* HfZrN [Cmmm, No. 65]: r2SCAN meta-GGA formation energy -1.4 eV per atom